DFT results

We ran r2SCAN+rVV10 on CdGeIn2N4 (I-42m, no. 121) and found that its energy of formation is -0.15 eV/atom.
We ran r²SCAN on GaMoSi (Cmcm, no. 63) and found that its energy of formation is -0.19 eV/atom.
When BiNb3O9 (P21/m) is calculated with r²SCAN, the energy of formation is -2.61 eV/atom.
When YZrPb (P4/nmm) is calculated with r²SCAN, the energy of formation is -0.57 eV/atom.
We ran r2SCAN+rVV10 on F9FeGa2 (P-3c1, no. 165) and found that its energy of formation is -2.83 eV/atom.
We ran r2SCAN+rVV10 on Y3GeSe2 (Immm) and found that its energy of formation is -1.84 eV/atom.
We ran r²SCAN on potassium calcium bromide (Pnma, no. 62) and found that its energy of formation is -2.21 eV/atom.
We ran r²SCAN on AlMnO5Si (Pnnm, no. 58) and found that its energy of formation is -2.83 eV/atom.